Relaxed structures from a DFT study of these cases:
- an O vacancy with added Cl near the interface of orthorhombic HfO2(100) on amorphous SiO2
- an O vacancy near the interface of orthorhombic HfO2(100) on amorphous SiO2

They can include metastable forms and reference structures, such as a clean host or a free molecule. Learned potentials proposed many of the starting structures, and made any amorphous part.

A periodic cell (ClHf50O173Si37, net moment 1 μB), relaxed in r2SCAN:
261
Lattice="11.2608 0 0 0.0512 11.2991 0 0 0 25.829" pbc="T T T"
O 9.626 7.993 0.002
O 11.144 10.239 0.025
O 6.689 1.091 0.121
O 2.855 6.025 0.171
O 4.917 7.648 0.22
O 9.255 1.924 0.31
O 0.321 6.777 0.327
O 7.218 8.855 0.269
O 4.836 4.153 0.412
O 2.429 10.927 0.388
Hf 2.387 1.854 0.943
Hf 9.056 4.132 0.949
Hf 1.071 4.965 0.944
Hf 3.528 9.302 1.083
Hf 11.232 8.593 1.183
Hf 6.787 10.707 1.243
Hf 5.861 2.804 1.342
Hf 4.601 5.879 1.292
Hf 10.411 0.623 1.432
Hf 8.18 7.394 1.401
O 8.738 10.712 1.738
O 4.207 1.604 1.778
O 10.848 3.7 1.837
O 6.539 6.191 1.866
O 1.833 8.432 1.888
O 7.654 3.333 2.41
O 2 3.41 2.419
O 5.306 10.067 2.398
O 0.934 1.103 2.451
O 9.876 7.915 2.55
O 8.843 5.599 2.569
O 4.133 7.893 2.644
O 6.452 1.031 2.697
O 3.2 5.583 2.668
O 10.982 10.203 2.667
O 0.704 6.116 2.949
O 5.27 4.003 3.024
O 7.462 8.624 2.999
O 3.004 10.678 3.028
O 9.753 1.624 3.115
Hf 4.585 0.529 3.594
Hf 0.247 2.853 3.605
Hf 7.013 5.109 3.635
Hf 2.396 7.311 3.611
Hf 9.22 9.672 3.704
Hf 7.902 1.82 4.001
Hf 3.395 4.071 4.01
Hf 10.248 6.291 4.011
Hf 5.614 8.568 3.959
Hf 1.248 10.845 3.976
O 3.446 1.967 4.44
O 10.272 4.223 4.509
O 5.776 6.505 4.473
O 1.22 8.755 4.5
O 8.022 11.059 4.502
O 0.486 1.3 5.026
O 7.244 3.564 5.04
O 9.499 8.089 5.042
O 5.014 10.33 5.024
O 2.704 5.82 5.119
O 1.643 3.552 5.205
O 8.408 5.813 5.195
O 3.898 8.06 5.241
O 10.646 10.353 5.237
O 6.11 1.31 5.26
O 4.614 4.258 5.716
O 0.132 6.513 5.733
O 6.88 8.799 5.688
O 2.418 11.045 5.728
O 9.096 2.018 5.754
Hf 6.781 10.878 6.248
Hf 2.281 1.809 6.262
Hf 9.043 4.076 6.272
Hf 4.522 6.335 6.268
Hf 0.041 8.614 6.257
Hf 10.323 0.642 6.592
Hf 5.809 2.878 6.633
Hf 8.046 7.4 6.576
Hf 3.612 9.645 6.609
Hf 1.329 5.125 6.651
O 4.099 1.711 7.14
O 6.361 6.198 7.101
O 1.883 8.505 7.128
O 8.62 10.783 7.099
O 10.863 3.961 7.164
O 0.832 1.142 7.609
O 9.827 7.929 7.62
O 7.584 3.425 7.689
O 3.118 5.657 7.699
O 5.382 10.209 7.673
O 8.7 5.658 7.815
O 4.242 7.952 7.848
O 10.992 10.181 7.791
O 6.478 1.165 7.88
O 1.955 3.398 7.894
O 7.456 8.517 8.323
O 9.726 1.709 8.415
O 5.206 3.938 8.401
O 0.735 6.246 8.352
O 3.049 10.74 8.366
Hf 9.115 9.727 8.783
Hf 4.711 0.638 8.927
Hf 0.174 2.868 8.941
Hf 6.873 5.201 8.9
Hf 2.472 7.427 8.864
Hf 10.129 6.351 9.151
Hf 1.222 10.838 9.156
Hf 7.868 1.922 9.281
Hf 3.378 4.043 9.33
Hf 5.642 8.694 9.31
O 5.652 6.607 9.687
O 1.165 8.758 9.678
O 3.427 1.931 9.804
O 10.228 4.3 9.798
O 8.053 11.169 9.806
O 0.596 1.249 10.159
O 9.475 8.147 10.188
O 2.68 5.864 10.266
O 10.558 10.407 10.268
O 7.255 3.684 10.357
O 8.341 5.936 10.387
O 5.044 10.454 10.353
O 6.102 1.459 10.518
O 3.86 8.222 10.526
O 1.591 3.57 10.603
O 4.625 4.368 10.99
O 11.172 6.516 10.996
O 6.933 8.913 10.98
O 9.084 2.16 11.11
O 2.28 10.83 11.08
Hf 11.127 8.695 11.263
Hf 4.408 6.42 11.445
Hf 2.303 1.597 11.542
Hf 8.96 4.23 11.488
Hf 6.805 10.966 11.586
Hf 10.096 0.5 11.666
Hf 1.211 5.254 11.834
Hf 8.145 7.498 11.851
Hf 5.766 3.025 12.005
O 6.334 6.321 12.153
Hf 3.603 9.757 12.278
Cl 1.834 7.962 12.404
O 10.828 3.925 12.472
O 8.551 11.027 12.466
O 0.362 1.441 12.684
O 11.021 10.214 12.833
O 3.572 0.642 12.937
O 3.069 5.647 12.889
O 9.847 8.132 12.861
O 6.178 1.249 13.043
O 8.747 5.751 12.97
O 7.437 3.748 13.174
O 4.61 7.729 13.164
O 5.415 10.286 13.16
O 1.954 3.195 13.27
Si 0.323 2.865 13.425
Si 6.068 7.158 13.591
O 7.291 8.165 13.589
O 4.581 3.32 13.651
Si 4.971 0.469 13.795
O 0.829 5.696 13.816
Si 10.362 9.226 13.974
Si 7.775 5.07 14.117
O 2.809 9.757 14.148
Si 3.195 3.42 14.412
Si 2.31 5.981 14.371
O 6.429 5.911 14.606
O 0.371 8.694 14.806
O 11.024 2.704 14.885
O 9.24 9.598 15.082
O 2.553 7.329 15.215
Si 1.958 8.849 15.164
O 2.893 4.761 15.257
O 4.913 0.671 15.411
O 2.889 2.207 15.455
O 8.678 4.943 15.454
O 0.416 0.282 15.946
Si 11.058 1.748 16.189
Si 4.154 1.779 16.364
O 9.509 7.329 16.38
O 5.022 3.156 16.534
O 9.504 1.536 16.588
Si 9.231 8.922 16.578
Si 9.398 5.743 16.674
O 1.873 9.493 16.667
O 10.796 4.987 17.009
Si 0.63 10.434 17.109
O 7.48 3.08 17.247
O 0.577 2.603 17.32
O 7.811 9.137 17.389
O 10.482 9.63 17.355
Si 6.032 3.593 17.718
Si 8.665 2.166 17.814
O 3.739 1.334 17.872
Si 11.058 3.796 18.093
O 6.093 5.167 18.122
O 8.633 5.569 18.074
O 0.971 11.254 18.467
O 7.997 0.966 18.653
O 9.696 3.091 18.666
Si 7.095 8.906 18.86
O 5.584 2.76 19.03
Si 7.342 5.806 18.977
O 5.479 9.055 19.155
Si 4.294 1.839 19.332
O 0.667 4.319 19.32
O 7.324 7.376 19.274
O 1.284 6.892 19.67
Si 8.438 0.096 19.936
O 7.82 9.932 19.879
Si 0.357 10.931 19.927
O 10.074 11.298 19.965
O 4.775 0.547 20.147
O 0.531 9.35 20.085
O 3.312 2.65 20.359
O 7.478 5.06 20.398
Si 1.161 5.426 20.353
O 3.087 8.733 20.376
Si 1.556 8.224 20.557
Si 4.697 8.777 20.575
O 2.626 5.084 20.908
O 1.016 0.461 21.101
O 5.082 4.372 21.163
O 8.002 0.887 21.251
O 5.185 7.417 21.315
Si 3.578 3.899 21.399
O 0.176 5.517 21.641
Si 4.715 0.168 21.723
Si 6.582 4.62 21.667
O 5.079 9.895 21.691
O 1.104 7.919 22.089
O 7.214 3.258 22.239
O 3.28 0.433 22.353
Si 7.255 1.665 22.415
Si 1.707 0.673 22.53
O 5.774 1.043 22.572
O 6.49 5.764 22.815
Si 0.452 6.609 22.812
Si 5.451 7.011 22.867
O 3.404 3.669 23.002
O 1.411 2.153 23.119
O 4.067 6.683 23.625
O 1.234 10.901 23.641
O 10.35 6.774 23.657
O 6.156 8.21 23.726
O 8.122 1.423 23.766
O 1.6 6.184 23.853
Si 2.526 2.86 24.106
Si 2.806 6.951 24.642
O 3.315 1.745 24.948
O 2.63 8.481 25.137
Si 10.129 6.444 25.245
Si 5.848 8.681 25.223
Si 1.133 11.08 25.228
Si 7.898 1.937 25.254
O 1.871 3.589 25.462
O 10.62 4.792 25.496
O 7.398 3.436 25.605
O 5.174 10.107 25.604
O 0.573 1.249 25.75
O 8.581 5.901 25.794

A periodic cell (ClHf50O173Si37, charge -1), relaxed in r2SCAN:
261
Lattice="11.2608 0 0 0.0512 11.2991 0 0 0 25.829" pbc="T T T"
O 9.632 7.99 0.007
O 11.152 10.23 0.017
O 6.692 1.085 0.125
O 2.866 6.022 0.173
O 4.925 7.637 0.221
O 9.26 1.922 0.307
O 0.333 6.78 0.325
O 7.224 8.855 0.268
O 4.841 4.153 0.41
O 2.435 10.927 0.39
Hf 2.385 1.853 0.955
Hf 9.06 4.133 0.957
Hf 1.079 4.973 0.972
Hf 3.534 9.309 1.11
Hf 11.238 8.593 1.192
Hf 4.606 5.874 1.31
Hf 6.79 10.703 1.258
Hf 10.413 0.623 1.439
Hf 5.859 2.803 1.351
Hf 8.183 7.392 1.408
O 8.742 10.715 1.735
O 4.206 1.605 1.78
O 10.853 3.694 1.837
O 6.548 6.188 1.865
O 1.84 8.426 1.887
O 0.939 1.098 2.449
O 7.655 3.328 2.411
O 2.001 3.402 2.424
O 5.306 10.058 2.405
O 8.851 5.595 2.562
O 4.138 7.881 2.646
O 9.879 7.912 2.553
O 6.446 1.028 2.7
O 3.187 5.572 2.665
O 10.984 10.202 2.66
O 0.702 6.11 2.94
O 5.269 4.011 3.017
O 7.463 8.627 2.994
O 3.006 10.67 3.018
O 9.753 1.62 3.114
Hf 4.587 0.522 3.611
Hf 0.248 2.848 3.616
Hf 7.02 5.105 3.643
Hf 2.403 7.305 3.625
Hf 9.223 9.671 3.714
Hf 7.899 1.812 4.013
Hf 3.399 4.065 4.024
Hf 10.251 6.287 4.019
Hf 5.617 8.561 3.977
Hf 1.249 10.84 3.983
O 3.454 1.966 4.447
O 10.275 4.219 4.506
O 5.775 6.499 4.467
O 1.222 8.753 4.492
O 8.015 11.053 4.499
O 0.491 1.295 5.024
O 7.245 3.562 5.041
O 9.503 8.087 5.042
O 5.012 10.326 5.035
O 2.711 5.811 5.119
O 1.644 3.546 5.203
O 8.413 5.811 5.18
O 3.892 8.059 5.237
O 10.65 10.353 5.222
O 6.106 1.307 5.263
O 9.094 2.01 5.75
O 4.622 4.245 5.719
O 0.147 6.508 5.723
O 6.875 8.785 5.691
O 2.435 11.046 5.718
Hf 2.27 1.803 6.274
Hf 9.036 4.071 6.275
Hf 4.517 6.329 6.278
Hf 11.293 8.611 6.257
Hf 6.771 10.87 6.268
Hf 10.306 0.629 6.606
Hf 8.042 7.384 6.589
Hf 3.6 9.638 6.63
Hf 5.799 2.86 6.658
Hf 1.326 5.114 6.663
O 6.366 6.182 7.094
O 1.881 8.521 7.128
O 8.623 10.772 7.087
O 4.089 1.721 7.18
O 10.869 3.95 7.158
O 0.834 1.103 7.61
O 9.834 7.903 7.622
O 7.58 3.409 7.693
O 3.128 5.623 7.707
O 5.373 10.191 7.7
O 8.716 5.623 7.795
O 4.248 7.924 7.839
O 10.975 10.148 7.771
O 6.486 1.125 7.883
O 1.96 3.364 7.913
O 0.74 6.239 8.343
O 7.433 8.495 8.323
O 9.717 1.709 8.411
O 5.203 3.942 8.42
O 3.044 10.782 8.372
Hf 9.089 9.704 8.777
Hf 4.701 0.639 8.94
Hf 0.155 2.85 8.919
Hf 6.877 5.194 8.883
Hf 2.463 7.399 8.851
Hf 10.127 6.346 9.146
Hf 1.191 10.781 9.127
Hf 7.861 1.914 9.294
Hf 3.381 4.029 9.339
Hf 5.628 8.678 9.309
O 5.642 6.58 9.694
O 1.156 8.72 9.666
O 10.23 4.283 9.795
O 8.051 11.157 9.825
O 3.467 1.937 9.949
O 0.568 1.214 10.157
O 9.43 8.139 10.195
O 2.672 5.834 10.278
O 10.529 10.397 10.254
O 7.231 3.697 10.395
O 8.339 5.93 10.378
O 4.985 10.452 10.395
O 3.859 8.206 10.543
O 6.112 1.464 10.556
O 1.567 3.538 10.621
O 4.601 4.287 11.046
O 11.146 6.507 11.005
O 6.897 8.904 10.99
O 9.061 2.168 11.132
O 2.212 10.814 11.088
Hf 11.106 8.679 11.249
Hf 4.413 6.379 11.435
Hf 2.163 1.545 11.496
Hf 8.986 4.236 11.463
Hf 6.786 10.946 11.587
Hf 10.04 0.474 11.657
Hf 1.203 5.251 11.829
Hf 8.147 7.498 11.835
Hf 5.904 3.044 12.028
O 6.338 6.284 12.162
Hf 3.616 9.731 12.181
Cl 1.821 7.961 12.396
O 10.812 3.942 12.491
O 8.517 11.008 12.495
O 0.299 1.451 12.689
O 3.576 0.754 12.838
O 11.011 10.231 12.826
O 3.065 5.642 12.884
O 9.833 8.143 12.873
O 8.759 5.766 12.965
O 6.181 1.264 13.057
O 4.611 7.714 13.146
O 7.461 3.759 13.208
O 5.368 10.316 13.151
O 1.925 3.196 13.255
Si 0.297 2.875 13.431
O 4.537 3.259 13.562
Si 6.066 7.153 13.579
O 7.28 8.168 13.582
Si 4.925 0.504 13.755
O 0.832 5.701 13.827
Si 10.367 9.242 13.964
Si 7.801 5.105 14.119
O 2.82 9.792 14.094
Si 3.18 3.429 14.369
Si 2.319 5.998 14.358
O 6.444 5.92 14.617
O 0.383 8.724 14.801
O 11.028 2.723 14.905
Si 1.982 8.882 15.115
O 9.255 9.614 15.09
O 2.93 4.774 15.23
O 2.567 7.354 15.193
O 4.861 0.686 15.378
O 2.866 2.243 15.445
O 8.704 4.963 15.455
O 0.431 0.301 15.953
Si 11.065 1.76 16.2
Si 4.133 1.8 16.339
O 9.534 7.344 16.395
O 5.031 3.163 16.505
O 9.512 1.539 16.607
Si 9.258 8.939 16.579
O 1.911 9.519 16.631
Si 9.417 5.759 16.678
O 10.81 5 17.027
Si 0.665 10.439 17.097
O 7.485 3.091 17.242
O 0.578 2.608 17.342
O 7.839 9.156 17.398
O 10.517 9.637 17.356
Si 6.03 3.603 17.696
Si 8.666 2.179 17.821
O 3.724 1.364 17.853
Si 11.061 3.807 18.108
O 6.095 5.178 18.101
O 8.637 5.58 18.07
O 1.014 11.24 18.467
O 7.987 0.989 18.667
O 9.693 3.108 18.675
Si 7.109 8.92 18.859
O 5.573 2.779 19.009
Si 7.34 5.816 18.964
O 5.492 9.072 19.155
Si 4.282 1.858 19.314
O 0.673 4.327 19.335
O 7.324 7.385 19.265
O 1.293 6.902 19.676
O 10.039 0.018 19.922
Si 8.453 0.108 19.935
O 7.836 9.942 19.884
Si 0.373 10.938 19.919
O 4.763 0.561 20.123
O 0.529 9.357 20.101
O 3.308 2.665 20.351
O 7.471 5.069 20.384
Si 1.172 5.438 20.362
O 3.093 8.746 20.372
Si 1.563 8.234 20.566
Si 4.705 8.793 20.574
O 2.641 5.097 20.909
O 1.014 0.471 21.103
O 5.09 4.359 21.173
O 8.036 0.886 21.265
O 5.191 7.435 21.316
Si 3.58 3.903 21.406
O 0.188 5.526 21.648
Si 4.714 0.191 21.704
Si 6.591 4.626 21.663
O 5.086 9.919 21.681
O 1.116 7.925 22.095
O 7.246 3.27 22.223
O 3.282 0.455 22.339
Si 7.271 1.677 22.412
Si 1.708 0.684 22.534
O 5.778 1.074 22.536
O 6.499 5.776 22.803
Si 0.465 6.615 22.825
Si 5.455 7.022 22.87
O 3.398 3.67 23.004
O 1.406 2.163 23.119
O 4.074 6.681 23.619
O 1.247 10.906 23.641
O 10.36 6.777 23.663
O 6.156 8.222 23.728
O 8.116 1.427 23.77
O 1.617 6.187 23.854
Si 2.521 2.864 24.118
Si 2.82 6.954 24.653
O 3.31 1.741 24.944
O 2.645 8.485 25.135
Si 5.849 8.68 25.235
Si 1.139 11.077 25.232
Si 7.897 1.936 25.264
Si 10.137 6.444 25.255
O 1.873 3.591 25.472
O 10.628 4.795 25.505
O 7.399 3.435 25.606
O 5.175 10.105 25.613
O 0.575 1.246 25.747
O 8.586 5.9 25.789

A periodic cell (ClHf50O173Si37, charge -1), relaxed in r2SCAN:
261
Lattice="11.2608 0 0 0.0512 11.2991 0 0 0 25.829" pbc="T T T"
O 11.128 10.226 0.006
O 6.673 1.076 0.117
O 2.846 6.014 0.167
O 4.902 7.639 0.228
O 9.241 1.911 0.29
O 0.305 6.767 0.316
O 7.203 8.851 0.251
O 4.831 4.147 0.394
O 2.412 10.915 0.383
Hf 2.369 1.84 0.943
Hf 9.04 4.122 0.939
Hf 1.059 4.957 0.944
Hf 3.51 9.299 1.102
Hf 11.212 8.585 1.173
Hf 6.766 10.692 1.246
Hf 5.845 2.792 1.333
Hf 4.586 5.862 1.294
Hf 10.394 0.614 1.421
Hf 8.16 7.388 1.387
O 8.719 10.706 1.717
O 4.19 1.6 1.768
O 10.834 3.68 1.814
O 6.524 6.188 1.856
O 1.814 8.417 1.867
O 0.916 1.088 2.431
O 7.634 3.324 2.397
O 1.982 3.393 2.407
O 5.28 10.05 2.393
O 8.828 5.591 2.545
O 9.85 7.908 2.529
O 3.167 5.562 2.645
O 10.957 10.195 2.648
O 6.426 1.021 2.691
O 4.101 7.883 2.663
O 0.681 6.107 2.925
O 5.255 4.009 3.001
O 7.431 8.628 2.974
O 2.982 10.668 3.005
O 9.729 1.613 3.097
Hf 4.569 0.51 3.597
Hf 0.224 2.833 3.594
Hf 6.998 5.116 3.63
Hf 2.361 7.295 3.609
Hf 9.188 9.673 3.688
Hf 7.878 1.814 4.001
Hf 3.397 4.056 3.997
Hf 10.225 6.288 4.001
Hf 5.589 8.561 3.976
Hf 1.227 10.827 3.968
O 3.451 1.952 4.431
O 10.26 4.224 4.478
O 5.76 6.505 4.47
O 1.178 8.739 4.468
O 7.991 11.055 4.482
O 0.468 1.279 4.997
O 7.228 3.573 5.034
O 9.468 8.084 5.003
O 4.977 10.327 5.029
O 2.69 5.798 5.083
O 1.648 3.497 5.165
O 8.383 5.821 5.161
O 10.608 10.356 5.217
O 6.103 1.315 5.268
O 3.882 8.052 5.286
O 9.059 2.015 5.735
O 4.612 4.265 5.702
O 0.106 6.494 5.722
O 6.861 8.816 5.665
O 2.397 11.015 5.711
Hf 11.225 8.626 6.235
Hf 2.285 1.768 6.266
Hf 9.017 4.091 6.265
Hf 4.484 6.329 6.301
Hf 6.754 10.878 6.261
Hf 10.286 0.651 6.582
Hf 5.815 2.898 6.646
Hf 1.308 5.038 6.567
Hf 8.007 7.409 6.574
Hf 3.585 9.628 6.669
O 4.112 1.758 7.132
O 10.856 3.837 7.055
O 6.319 6.238 7.122
O 1.787 8.486 7.097
O 8.599 10.784 7.08
O 0.795 1.153 7.563
O 9.759 7.963 7.561
O 7.589 3.443 7.704
O 3.074 5.634 7.655
O 5.346 10.229 7.668
O 8.692 5.681 7.755
O 10.977 10.184 7.8
O 6.481 1.189 7.903
O 1.991 3.358 7.881
O 4.11 7.99 7.968
O 0.68 5.918 8.306
O 7.393 8.547 8.31
O 3.027 10.916 8.307
O 9.721 1.688 8.403
O 5.21 3.978 8.406
Hf 2.112 7.317 8.784
Hf 9.08 9.733 8.793
Hf 4.711 0.703 8.92
Hf 0.164 2.901 8.879
Hf 6.899 5.241 8.916
Hf 1.208 10.901 9.132
Hf 10.142 6.4 9.157
Hf 7.908 1.95 9.321
Hf 3.393 4.135 9.336
Hf 5.582 8.675 9.351
O 10.175 4.245 9.722
O 5.637 6.593 9.729
O 1.609 9.002 9.782
O 8.063 11.199 9.8
O 3.503 2.04 9.916
O 0.611 1.31 10.115
O 9.348 8.166 10.152
O 2.711 5.949 10.294
O 10.614 10.36 10.301
O 5.013 10.521 10.299
O 7.281 3.731 10.391
O 8.34 5.962 10.372
O 6.131 1.517 10.556
O 1.595 3.63 10.594
O 4.103 8.305 10.89
Hf 11.239 8.469 10.896
O 6.92 8.951 10.993
O 9.101 2.177 11.143
O 4.62 4.305 11.05
O 11 6.316 11.111
O 2.264 11.002 11.11
Hf 2.222 1.683 11.482
Hf 9.066 4.293 11.451
Hf 4.468 6.43 11.569
Hf 6.776 10.97 11.564
Hf 10.083 0.436 11.725
Hf 1.219 5.271 11.897
Hf 8.204 7.569 11.863
Hf 5.964 3.095 12.039
O 6.404 6.286 12.211
Hf 3.542 9.829 12.194
Cl 1.756 7.995 12.427
O 8.479 11.028 12.45
O 10.846 3.972 12.521
O 0.402 1.561 12.58
O 9.928 8.383 12.699
O 3.599 0.896 12.861
O 3.051 5.681 12.902
O 8.86 5.83 12.975
O 6.207 1.307 13.062
O 5.323 10.365 13.104
O 7.582 3.782 13.176
O 10.911 10.669 13.229
O 1.985 3.276 13.253
Si 0.358 2.904 13.434
O 4.663 7.536 13.431
O 4.616 3.357 13.579
O 7.334 8.178 13.606
Si 4.941 0.559 13.747
Si 6.171 7.099 13.682
O 0.856 5.696 13.898
Si 10.366 9.357 13.952
Si 7.964 5.093 14.131
O 2.795 9.815 14.096
Si 3.248 3.492 14.377
Si 2.344 6.036 14.402
O 6.638 5.885 14.695
O 0.363 8.743 14.778
O 11.089 2.697 14.894
Si 1.948 8.906 15.124
O 9.209 9.53 15.096
O 2.541 7.39 15.235
O 3.004 4.825 15.255
O 4.879 0.703 15.373
O 2.905 2.288 15.423
O 8.888 4.891 15.445
O 0.452 0.29 15.971
Si 11.091 1.746 16.194
Si 4.148 1.815 16.335
O 9.583 7.303 16.437
O 5.054 3.167 16.52
O 9.529 1.554 16.577
Si 9.262 8.892 16.58
O 1.899 9.518 16.648
Si 9.492 5.721 16.708
O 10.884 4.997 17.117
Si 0.649 10.43 17.11
O 0.607 2.58 17.343
O 7.505 3.083 17.256
O 7.84 9.094 17.407
O 10.5 9.632 17.359
Si 6.052 3.588 17.716
O 3.717 1.372 17.841
Si 8.69 2.16 17.811
Si 11.103 3.758 18.146
O 6.108 5.156 18.143
O 8.645 5.528 18.062
O 0.991 11.232 18.483
O 8.019 0.948 18.632
O 9.721 3.065 18.687
Si 7.114 8.873 18.863
O 5.592 2.74 19.016
Si 7.373 5.784 18.983
O 5.491 9 19.141
Si 4.283 1.841 19.307
O 7.367 7.351 19.303
O 0.715 4.232 19.393
O 1.274 6.847 19.672
Si 8.441 0.082 19.924
O 7.799 9.928 19.884
Si 0.36 10.901 19.928
O 10.074 11.255 19.964
O 4.736 0.526 20.104
O 0.534 9.318 20.084
O 3.322 2.655 20.351
O 7.505 5.035 20.405
Si 1.179 5.391 20.381
O 3.088 8.688 20.352
Si 1.556 8.187 20.546
Si 4.698 8.743 20.556
O 2.653 5.092 20.94
O 1.003 0.44 21.105
O 8.015 0.896 21.23
O 5.104 4.352 21.165
O 5.184 7.394 21.315
Si 3.598 3.889 21.407
Si 4.701 0.152 21.682
Si 6.601 4.609 21.672
O 0.183 5.485 21.657
O 5.072 9.88 21.655
O 1.11 7.892 22.081
O 3.277 0.417 22.335
O 7.227 3.248 22.254
Si 7.254 1.651 22.4
Si 1.706 0.66 22.527
O 5.767 1.035 22.515
O 6.499 5.758 22.815
Si 0.452 6.591 22.817
Si 5.445 6.995 22.869
O 3.422 3.644 23.006
O 1.416 2.145 23.106
O 4.064 6.656 23.624
O 10.344 6.766 23.648
O 1.234 10.888 23.635
O 6.132 8.206 23.724
O 8.096 1.385 23.76
O 1.598 6.17 23.856
Si 2.527 2.845 24.107
Si 2.804 6.942 24.643
O 3.305 1.723 24.944
O 2.63 8.474 25.122
Si 7.879 1.918 25.245
Si 10.115 6.434 25.238
Si 5.823 8.674 25.225
Si 1.12 11.068 25.221
O 1.865 3.577 25.454
O 10.606 4.783 25.484
O 7.384 3.419 25.585
O 5.152 10.1 25.604
O 0.558 1.238 25.732
O 8.565 5.89 25.776
O 9.61 7.982 25.813
